Calculated properties

Calculations on a (0 1 0) slab of NiSi (nickel monosilicide) (space group Pmmn, #59) (16.3 Å thick film) with WC yield a density of states within about 0.2 eV of the Fermi level of 0.301 states/eV per atom.
Calculations on a (0 0 1) slab of Pd<sub>2</sub>Ni<sub>3</sub> (space group C2/m, #12) (10.9 Å thick film) with DFT-LDA yield a density of states within about 0.2 eV of the Fermi level of 1.574 states/eV per atom, a spin polarisation near the Fermi level of -74.61 % and a largest spin moment on one atom of 0.794 μB.
Calculations on rutile tungsten dioxide with revPBE yield a density of states within about 0.2 eV of the Fermi level of 0.267 states/eV per atom.
Calculations on a (10-10) slab of ZrTi<sub>2</sub>N<sub>3</sub> (space group P-3m1, #164) (8.0 Å thick film) with GGA-PBEsol yield a density of states within about 0.2 eV of the Fermi level of 0.541 states/eV per atom.
Calculations on a (0 0 1) slab of rock-salt indium phosphide (10.9 Å thick film) with r²SCAN (remark: doubtful) yield a density of states within about 0.2 eV of the Fermi level of 0.448 states/eV per atom.
With r²SCAN, we obtain for a (10-10) slab of Mn<sub>3</sub>Ni<sub>6</sub>InGa<sub>2</sub> (space group P-3m1, #164) (10.8 Å thick film) a density of states within about 0.2 eV of the Fermi level of 0.573 states/eV per atom, a spin polarisation near the Fermi level of -25.62 % and a largest spin moment on one atom of 3.983 μB.
Calculations on the (100) surface of TaGa2Al (space group I-4m2) (3.8 Å film) with GGA-PBE yield a density of states within about 0.2 eV of the Fermi level of 0.602 states/eV per atom.
With GGA-PBEsol, we obtain for a (1 0 0) slab of PdNiSi<sub>2</sub> (space group Pmn2<sub>1</sub>, #31) (8.5 Å thick film) a density of states within about 0.2 eV of the Fermi level of 0.403 states/eV per atom.
Calculations on a (1 1 0) slab of FeCoNi (space group I4mm, #107) (5.2 Å thick film) with GGA-PBEsol yield a density of states within about 0.2 eV of the Fermi level of 1.240 states/eV per atom, a spin polarisation near the Fermi level of -68.15 % and a largest spin moment on one atom of 2.897 μB.
With GGA-PBE, we obtain for a (0001) film of Zr (about 8 Å thick, with Fe for the outermost Zr) a density of states within about 0.2 eV of the Fermi level of 1.508 states/eV per atom, a spin polarisation near the Fermi level of -76.35 % and a largest spin moment on one atom of 2.527 μB.
With GGA-PBE, we obtain for a (0 1 0) slab of Hf<sub>4</sub>ZnSn (space group C2/m, #12) (3.6 Å thick film) a density of states within about 0.2 eV of the Fermi level of 1.173 states/eV per atom.
With r²SCAN, we obtain for a (1 0 0) slab of Nb<sub>2</sub>W<sub>3</sub>Mo<sub>2</sub> (space group C2/m, #12) (9.9 Å thick film) a density of states within about 0.2 eV of the Fermi level of 0.707 states/eV per atom.